First-principles data

According to r2SCAN meta-GGA, Au3RhNb12 (Pmmm) has an electronic density of states at the Fermi level N(E_F) of 1.32 per eV per atom. At the r2SCAN meta-GGA level, SnAuSr2 (P4/mmm) shows a ratio of absorption cross-section to particle volume for a small sphere suspended in water at wavelengths of 400 to 700 nm of 30 μm²/μm³ and a ratio of absorption cross-section to particle volume for a small sphere suspended in water at wavelengths of 700 to 1350 nm of 5.4 μm²/μm³. According to r2SCAN shifted to the HSE06 gap, ScCuBaS3 (Cmcm) has a long-wavelength refractive index of 2.54, an ion-clamped dielectric constant of 6.47, a real refractive index (589 nm) of 2.77, an optical birefringence (λ → ∞) of 0.140, a birefringence (λ = 589 nm) of 0.192 and a direct absorption edge (α = 1 μm⁻¹) of 2.46 eV. At the r2SCAN meta-GGA level, Zn5Pd4La2 (Fmmm) shows an electronic density of states at the Fermi level N(E_F) of 0.43 per eV per atom. At the r2SCAN meta-GGA level, In2RuLi (Fm-3m) shows a bare plasma frequency ω_pl of 6.08 eV, an rms Fermi velocity ⟨v_F²⟩^(1/2) of 7.01 ×10⁵ m/s and a ρ_0 × λ of 9.81 ×10⁻¹⁶ Ω m². According to r2SCAN+rVV10, ZrY2K2S6 (C2/m) has a convex hull distance ΔE_hull of 0.0 meV atom⁻¹, an atomisation energy per atom of 5.27 eV/atom and a density of 3.07 g/cc. At the r2SCAN shifted to the HSE06 gap level, strontium sulfoaluminate (I-43m) shows a direct absorption edge (α = 10 μm⁻¹) of 7.82 eV, a 589 nm absorption coefficient due to k-conserving transitions of 0.00 per μm and an ideal solar cell efficiency η (thickness L = 0.5 μm, direct absorption) of 0.0 %. According to r2SCAN meta-GGA, GaAu6Ca2 (P-3m1) has an electronic density of states at the Fermi level N(E_F) of 0.40 per eV per atom. According to r2SCAN+U+rVV10, V2KRbBr8 (R-3) has a N_v at 300 K of 6.8e+20 cm^-3, a spacing between the uppermost valence band and the next one of like spin of 0.00 eV and an absolute VBM↑–VBM↓ separation of 1.13 eV. According to r2SCAN meta-GGA, dhcp aluminum (P6_3/mmc) has a B_0 of 92 GPa. When Al (Fm-3m) is measured, the bulk modulus is 70 GPa (typical value). According to r2SCAN meta-GGA, Sc2CO (R-3m) has an average volume of scandium atoms by Bader partitioning of 9.2 Å³, an average volume of carbon atoms by Bader partitioning of 16.0 Å³ and an average volume of oxygen atoms by Bader partitioning of 13.6 Å³. According to r2SCAN+U, In2Cu2O5 (P2/c) has a Bader partial charge averaged over Cu sites of 1.15 e, a Bader partial charge averaged over In sites of 1.97 e and a Bader partial charge averaged over O sites of -1.25 e. According to r2SCAN meta-GGA, Y2RhZn (P4/mmm) has an optical dielectric constant (real part, 633 nm) of -3.1 and an ε_2 at 633 nm of 12. At the r2SCAN meta-GGA level, K4Nb8SiO34P4 (P-4m2) shows an average volume of potassium atoms by Bader partitioning of 20.8 Å³, an average volume of niobium atoms by Bader partitioning of 9.0 Å³, an average volume of silicon atoms by Bader partitioning of 3.0 Å³, an average volume of phosphorus atoms by Bader partitioning of 2.8 Å³ and an average volume of oxygen atoms by Bader partitioning of 16.0 Å³. At the r2SCAN meta-GGA level, Zr6InGa (P4/mmm) shows a bulk resistivity times mean free path along the axis where the product is largest of 17.6 ×10⁻¹⁶ Ω m². At the r2SCAN meta-GGA level, ZnRu5Y6 (Immm) shows a bare plasma frequency ω_pl of 4.34 eV, an rms Fermi velocity ⟨v_F²⟩^(1/2) of 5.44 ×10⁵ m/s, a ρ_0 × λ of 15.1 ×10⁻¹⁶ Ω m², a lowest Drude plasma frequency of 4.22 eV, a highest plasma frequency ω_p in any direction of 4.49 eV and a resistivity–mean free path product along the best axis of 13.8 ×10⁻¹⁶ Ω m². At the r2SCAN meta-GGA level, Au5Mg6 (Immm) shows a bare plasma frequency ω_pl of 6.21 eV, an rms Fermi velocity ⟨v_F²⟩^(1/2) of 9.74 ×10⁵ m/s, a ρ_0 × λ of 12.9 ×10⁻¹⁶ Ω m², a lowest Drude plasma frequency of 5.80 eV, a highest plasma frequency ω_p in any direction of 6.46 eV and a resistivity–mean free path product along the best axis of 12.0 ×10⁻¹⁶ Ω m². At the r2SCAN+rVV10 level, Cd2Fr2Te2S (C2/m) shows a sulfur electric field gradient (V_zz) of 13.6 ×10²¹ V/m², an EFG asymmetry parameter η at the S site of 0.10, a S quadrupolar coupling constant C_Q (absolute value) of 22.8 MHz and a highest S NQR frequency of 11.4 MHz. At the r2SCAN meta-GGA level, SnBa3 (P6_3/m) (remark: metallic, and in good metals electrons carry most of the heat) shows a bulk modulus divided by modulus of rigidity of 1.65, a longitudinal sound velocity of 2.06 km s⁻¹, a transverse elastic wave velocity v_t of 1.19 km s⁻¹, a mean sound velocity v_m of 1.32 km s⁻¹, a Debye temperature of 110 K and a minimum lattice contribution to the thermal conductivity of 0.19 W/m·K. At the r2SCAN meta-GGA level, ZnMnCaH6 (P6_3/mmc) shows a closest Mn–H contact distance of 1.62 Å, a closest Zn–H contact distance of 1.82 Å and a closest Ca–H contact distance of 2.49 Å. According to r2SCAN meta-GGA, NiMoV (P4/nmm) has a per-atom electron population of the occupied V(3d) states of 3.9, a centre of gravity of the occupied V 3d states with respect to the Fermi energy of -2.20 eV, a per-atom electron population of the occupied Mo(4d) states of 5.3, a centre of gravity of the occupied Mo 4d states with respect to the Fermi energy of -2.65 eV, a per-atom electron population of the occupied Ni(3d) states of 8.8 and a centre of gravity of the occupied Ni 3d states with respect to the Fermi energy of -2.28 eV. According to r2SCAN meta-GGA, ScLi2AsSe4 (P2/m) has an average volume of lithium atoms by Bader partitioning of 3.9 Å³, an average volume of scandium atoms by Bader partitioning of 10.7 Å³, an average volume of arsenic atoms by Bader partitioning of 16.8 Å³ and an average volume of selenium atoms by Bader partitioning of 32.5 Å³. At the HSE06 hybrid DFT level, CrSe3O8H (Pnma) shows a calculated band gap E_g of 4.64 eV. According to r2SCAN meta-GGA, Cu3GeSe3S (Cm) has a per-atom electron population of the occupied Cu(3d) states of 9.7, a centre of gravity of the occupied Cu 3d states with respect to the Fermi energy of -2.21 eV, a per-atom electron population of the occupied Ge(4s) states of 1.4, a centre of gravity of the occupied Ge 4s states with respect to the Fermi energy of -9.89 eV, a per-atom electron population of the occupied Ge(4p) states of 2.2 and a per-atom electron population of the occupied Se(4p) states of 4.6.